First-principles data

[N12] RuWO5 in Pmma, (110) surface, 6.7 Å film: density of states within about 0.2 eV of the Fermi energy = 0.377 states/eV per atom
[r2SCAN+rVV10] orthorhombic ScIn₂Al₂N₅ (scandium indium aluminum nitride) in Imm2, cadmium substituting for aluminum (CdAl), site fraction 1/10: substitution energy E_sub = 5.36 eV
[MVS] orthorhombic Mo₃GeSi₅ in Imm2: density of states within about 0.2 eV of the Fermi energy = 0.075 states/eV per atom
[GAM] hexagonal nickel nitride(112̄0) surface, 4.5 Å thick: density of states within about 0.2 eV of the Fermi energy = 1.014 states/eV per atom
[DFT-PBEsol] Mg2Au9Zn in P4/mmm (remark: doubtful): density of states within about 0.4 eV of the Fermi energy = 0.296 states/eV per atom
[HSEsol] orthorhombic zinc oxide(010) surface in Pbca, 9.6 Å thick: valence band maximum below the vacuum level = 6.93 eV [lab value: ZnO (P63mc): ionisation energy = 7.82 eV (photothreshold)]
[DFT-PBEsol] trigonal GeSi₃ in P31m, neutral germanium vacancy (VGe) (site 2 of 2), 72-atom simulation cell, Si-rich chemical potentials (remark: doubtful): defect formation energy = 3.16 eV
[HLE16] tetragonal BeCdSe₂ (beryllium cadmium selenide) in I4̄2d, (110) surface, 6.0 Å thick: theoretical energy band gap = 2.92 eV
[SG4] tetragonal Y₄SiSe₃(100) surface in I4/mmm, 8.6 Å thick: work function = 2.88 eV
[DFT-HSE06] CdAt2 in Fdd2: reciprocal of the direction-averaged inverse hole effective mass = 0.613 m0
[OFR2] monoclinic BaAu₄As₂ (barium gold arsenide) in C2/m (remark: doubtful: it includes the strain energy of another functional's geometry): heat of formation = -0.34 eV per atom
[DFT-r2SCAN] Rh3AuZn4 in Pmmm: cell length a = 3.115 Å, lattice parameter b = 4.205 Å, c-axis length = 8.410 Å